First-principles data

| Compound | Symmetry | Theory | Elastic Debye temperature θD [K] |
|---|---|---|---|
| Cd4SnSiO8 | #10 | SevenNet-l3i5 (machine-learned potential) | 370.1 |
| Y2InN3 | #47 | MACE-MPA-0 (machine-learned potential) | 526.5 |
| Cd4Te3Se | P-43m | PBE+D3(BJ) | 152.3 |
| sodium metaborate | #14 | SevenNet-l3i5 (machine-learned potential) | 418.6 |
| BaSrTiSnO6 | #47 | DFT-LDA | 582.3 |
| Pd5PtGa2 | #139 | MACE-MPA-0 (machine-learned potential) | 277.0 |
| Rb2KAuO | P4/mmm | GGA-PBEsol | 164.9 |
| ordered Hf0.125Zr0.875C | #12 | PET-OMat-S (machine-learned potential) | 648.8 |
| Ba3B6Sn2O16 | #2 | MACE-MPA-0 (machine-learned potential) | 370.4 |
| Y2SiGeO7 | Cm | MACE-MPA-0+D3(BJ) (machine-learned potential) | 473.4 |
| CoPt2Si6 | #71 | PET-OMat-S (machine-learned potential) | 276.8 |
| InGa2AlO6 | R3 | SevenNet-0 (machine-learned potential) | 542.4 |
| In4AlGa3O12 | #146 | MACE-MPA-0 (machine-learned potential) | 505.1 |
| Y4AlGaN6 | #146 | PET-OMat-S+D3(BJ) (machine-learned potential) | 369.8 |
| HfZrN2S | #8 | MACE-MPA-0+D3(BJ) (machine-learned potential) | 381.8 |
| zinc-blende Si0.5Ge0.5 | - | DFT-LDA | 471.2 |